We ran transition-state theory on RPBE on one Mo atom adsorbed on two Ag monolayers grown pseudomorphically on Ru(0001) (remark: not checked against measurements; a lower route may have been missed; a lower site may have been missed; the adatom is metastable, as it's lower once it enters or rearranges the surface; the added element's arrangement is assumed; the prefactor is assumed, and may be tenfold off) and found that its single-path hopping rate in the most favourable direction at 25 °C is 2.2e+08 s⁻¹, its single-path hopping rate in the most favourable direction at 100 °C is 2.2e+09 s⁻¹, its single-path hopping rate in the most favourable direction at 250 °C is 3.2e+10 s⁻¹ and its single-path hopping rate in the most favourable direction at 400 °C is 1.5e+11 s⁻¹.
When a single Cu adatom on 2 ML pseudomorphic Zn/Cu(111) is calculated with transition-state theory on r2SCAN+rVV10 (remark: not checked against measurements; the adatom is metastable, as it's lower once it enters or rearranges the surface; the added element's arrangement is assumed; only a scale, as the barrier is under 3 kT), the single-path hopping rate in the most favourable direction at 25 °C is 5.7e+11 s⁻¹, the single-path hopping rate in the most favourable direction at 100 °C is 7.6e+11 s⁻¹, the single-path hopping rate in the most favourable direction at 250 °C is 1e+12 s⁻¹ and the single-path hopping rate in the most favourable direction at 400 °C is 1.3e+12 s⁻¹.